Calculated properties

| Formula | Symmetry | System | Theory | Remark | Result |
|---|---|---|---|---|---|
| WNi₄Al₃ | I4/mmm | - | PBEsol | - | C33 261.9 GPa; C44 101.1 GPa; ν_VRH 0.357; polycrystalline longitudinal sound velocity 5.621 km s⁻¹; vt (polycrystal) 2.648 km s⁻¹; Debye temperature ΘD from the average sound velocity 384.7 K |
| Ca₃Mg₆Sb₂NAs₃ | P31m | - | BEEF-vdW | - | electron band mass 0.17 mₑ |
| TiAg | P4/mmm | - | rev-vdW-DF2 | - | electronic DOS in a window of about ±0.2 eV centered on the Fermi energy 1.228 states/eV per atom; average band velocity magnitude at EF 3.841 10⁵ m/s; G_Hill 37.03 GPa; modulus of elasticity (Hill average) 100.7 GPa; C11 150.3 GPa; C12 105.8 GPa |
| MnPt₃Ni₄ | P4/mmm | - | HSE12s | not the ground state | electronic DOS in a window of about ±0.2 eV centered on the Fermi energy 0.299 states/eV per atom; near-EF spin polarization -34.48 %; largest local spin magnetic moment μ_spin 4.070 μB |
| C₆H₈B₂Te₄ | P1̄ | at 0.5 GPa | HSE06+D3 | - | lattice parameter a 4.515 Å; b lattice parameter 6.898 Å; c lattice constant 10.97 Å; ρ_calc 3.108 g cm⁻³; average nearest-neighbour interatomic distance 1.394 Å; shortest Te–neighbor distance in the first coordination shell 1.660 Å |
| Mg₂YPO₆ | R3 | - | SevenNet-l3i5 (machine-learned potential) | - | C44 75.81 GPa; ν_VRH 0.298; polycrystalline longitudinal sound velocity 7.926 km s⁻¹; vt (polycrystal) 4.255 km s⁻¹; Debye temperature ΘD from the average sound velocity 643.9 K |
| MgZr₃C₂ | P6₃/mmc | - | PBEsol | - | formation energy per atom -0.7 eV per atom |
| Al6N5As | R3 | -0.5% biaxial strain in the (0001) plane | r²SCAN | - | harmonic average of the effective mass of holes over crystal directions 0.857 mₑ; E_strained − E_unstrained 0.818 meV/atom; mean in-plane stress (negative in compression) -2.019 GPa |
| MnIrCoAl | P4/nmm | - | rVV10 | - | mean atomic volume 13 Å3/atom |
| ZrNbSe₃Te | Pm | -1.5% biaxial strain in the (001) plane | optB88-vdW | - | electronic DOS in a window of about ±0.4 eV centered on the Fermi energy 0.506 states/eV per atom |
| Pd4AuCuSn2 | Pmmm | -3% biaxial strain in the (001) plane | PET-OMat-S (machine-learned potential) | - | mean atomic volume 16 Å3/atom |
| Y₄P₃Bi | Pm3̄m | - | r²SCAN | - | lattice parameter a 5.858 Å; ρ_calc 5.432 g cm⁻³; average nearest-neighbour interatomic distance 2.929 Å |